First-principles data

According to HSE03, GeHfO7SiSn (P1, No. 1) has a lowest optical phonon at the zone centre (negative if imaginary) of 60.07 cm⁻¹.